Simulation summary

hexagonal Sn2NiHf6 [P-62m, #189] by DFT (r2SCAN) => interband ε_2 at 0.5 eV 44, interband ε_2 at 0.75 eV 27, interband ε_2 at 1 eV 19, interband ε_2 at 1.25 eV 18, interband ε_2 at 1.5 eV 25, interband ε_2 at 2 eV 19
rhombohedral InY3K4S8 [R-3m, #166] by r2SCAN+rVV10 => electron DOS mass m_de 0.39 m0, effective density of states at the conduction band edge at 300 K 6.1e+18 cm^-3, energy separation to the next conduction band 1.11 eV, m_h 1.1 m0, hole density-of-states effective mass 1.9 m0, effective density of states for holes at T = 300 K 6.7e+19 cm^-3
tetragonal Au6CrMg [P4/mmm, #123] by DFT (r2SCAN) => unscreened Drude plasma energy 6.52 eV, lowest bare plasma energy over all polarisations 6.39 eV, localized surface plasmon resonance quality factor −ε_1/ε_2 at 633 nm 1.2, solar absorptance at zero transmittance 26 %, visible transmittance T_vis at a film thickness of 10 nm 37 %, hyperbolic window width 0.00 eV
Ca2Ag6Ga3 [P-62m] by DFT (r2SCAN) => interband ε_2 at 0.5 eV 95, interband ε_2 at 0.75 eV 46, interband ε_2 at 1 eV 27, interband ε_2 at 1.25 eV 27, interband ε_2 at 1.5 eV 28, interband ε_2 at 2 eV 15
monoclinic Ir2Co8Fe [C2/m, #12] by DFT (r2SCAN) => site-resolved magnetic moment (Fe) 3.02 μB, site-resolved magnetic moment (Ir) 0.69 μB
orthorhombic C2H5N3O4S2 [P2_12_12_1, #19] by r2SCAN+rVV10 => hole effective mass along a 4.7 m0, m_h* (∥ b) 15 m0, c-axis hole mass m_h,c 28 m0
orthorhombic Fe3MnB4 [Pmm2, #25] by DFT (r2SCAN) => Bader partial charge averaged over Mn sites 0.77 e, Bader partial charge averaged over Fe sites 0.53 e, Bader partial charge averaged over B sites -0.59 e
KAm2Cl6 [P-31m] by r2SCAN+rVV10 => d_NN(Am–Cl) 2.79 Å, d_NN(K–Cl) 3.10 Å
cubic Pt4CaBa [F-43m, #216] by DFT (r2SCAN) => Bader partial charge averaged over Ba sites 1.21 e, Bader partial charge averaged over Ca sites 1.44 e, Bader partial charge averaged over Pt sites -0.66 e
YSc2Ni [Immm] by DFT (r2SCAN) => hyperbolic window width 0.00 eV, interband ε_2 averaged over 800–2500 nm 28
monoclinic GeIrSe4 [C2/m, #12] by r2SCAN+rVV10 => Ge-site V_zz -4.60 ×10²¹ V/m², η_Q(Ge) 0.52, magnitude of C_Q(Ge) 21.8 MHz, highest-frequency Ge NQR line 3.55 MHz
tetragonal Ag2Ca2Sr [I4/mmm, #139] by DFT (r2SCAN) => Drude plasma energy ħΩ_p 3.72 eV, root-mean-square Fermi velocity 5.23 ×10⁵ m/s, ρ_0λ product 19.5 ×10⁻¹⁶ Ω m², minimum unscreened plasma frequency 3.51 eV, largest principal plasma frequency 4.11 eV, product of resistivity and electron mean free path along the most favourable axis 17.1 ×10⁻¹⁶ Ω m²
SrCu3Sn4O12 [Im-3] by DFT (r2SCAN) => η_Q(Sn) 0.00, O-site V_zz -8.88 ×10²¹ V/m², η_Q(O) 0.55, magnitude of C_Q(O) 5.49 MHz, highest-frequency O NQR line 1.57 MHz
monoclinic Np2CdCs2Se6 [C2/m, #12] by r2SCAN+rVV10 => formation energy from the elements -1.42 eV atom⁻¹
tetragonal SnAlAg2 [P4/mmm, #123] by DFT (r2SCAN) => average Bader volume of Ag 20.8 Å^3, average Bader volume of Al 11.3 Å^3, average Bader volume of Sn 24.0 Å^3
trigonal Zn2Pd2ScLa [P-3m1, #164] by DFT (r2SCAN) => real part of the dielectric function at 633 nm -6.6, optical dielectric constant (imaginary part, 633 nm) 10